Simulation summary

Task: estimate the r2SCAN with HSE06 band edges + a polaron self-interaction correction result for Sc on Ti's site in rhombohedral BaTiO3 in R3m (remark: a charge may not be stable; such peaks were too low in GaN; this method missed its lab check on levels).
Answer: emission peak energy for radiative electron capture in charge state 0 2.62 eV

Task: estimate the r2SCAN with HSE06 band edges result for Ce substituting for Zr in ordered Hf<sub>0.5</sub>Zr<sub>0.5</sub>O<sub>2</sub> in Cmmm, No. 65 (remark: such peaks were too low in GaN; not checked against measurements).
Answer: emission peak energy for radiative hole capture in charge state -1 2.56 eV

Task: estimate the r2SCAN with HSE06 band edges result for Ir on Sc's site in ScAl7N8 in Cm (an ordered alloy) (remark: such peaks were too low in GaN).
Answer: emission peak energy for radiative hole capture in charge state 0 2.17 eV

Task: estimate the r2SCAN with HSE06 band edges result for C on Ga's site in luzonite Ga3AlAs4 in P-43m (an ordered alloy) (remark: such peaks were too low in GaN; this method missed its lab check on levels).
Answer: emission peak energy for radiative hole capture in charge state 0 0.95 eV

Q: What does r2SCAN with HSE06 band edges give for interstitial C in GaAl3P4 in P-43m (an ordered alloy) (remark: a lower state may be missing; such peaks were too low in GaN)?
A: The emission peak energy for radiative electron capture in charge state +1 is 1.12 eV.

Q: What does r2SCAN with HSE06 band edges + a polaron self-interaction correction give for Sr substituting for Si in silicon carbodiimide nitride (Si<sub>2</sub>CN<sub>4</sub>) in Aea2, No. 41 (remark: such peaks were too low in GaN)?
A: The emission peak energy for radiative electron capture in charge state -1 is 2.36 eV.

Task: estimate the r2SCAN with HSE06 band edges result for the Pt interstitial in bromellite (beryllia) (remark: a lower state may be missing; such peaks were too low in GaN).
Answer: emission peak energy for radiative electron capture in charge state +1 4.82 eV

Q: What does r2SCAN with HSE06 band edges give for the Mo interstitial in zinc-blende ZnS in F-43m, No. 216 (remark: a lower state may be missing; such peaks were too low in GaN)?
A: The emission peak energy for radiative electron capture in charge state +2 is 1.44 eV.

Task: estimate the r2SCAN with HSE06 band edges result for Sr substituting for W in tungstic oxide (WO<sub>3</sub>) in P2<sub>1</sub>/c, No. 14 (remark: such peaks were too low in GaN).
Answer: emission peak energy for radiative electron capture in charge state +4 1.22 eV

Q: What does r2SCAN with HSE06 band edges give for Pd on Ta's site in ferroelectric LiTaO3 in R3c (remark: a charge may not be stable; such peaks were too low in GaN)?
A: The emission peak energy for radiative hole capture in charge state -2 is 2.23 eV.

Task: estimate the r2SCAN+rVV10 with HSE06 band edges result for Cr substituting for Cd in ordered Mg<sub>0.75</sub>Cd<sub>0.25</sub>Te in P-43m, No. 215 (ordered alloy) (remark: such peaks were too low in GaN; this method missed its lab check on levels).
Answer: emission peak energy for radiative hole capture in charge state -1 1.62 eV

Task: estimate the r2SCAN with HSE06 band edges result for a substitutional Ce impurity in α-germanium (remark: an unsure finite-size correction; not converged with the cell's size; such peaks were too low in GaN; this method missed its lab check on levels).
Answer: emission peak energy for radiative electron capture in charge state +1 0.45 eV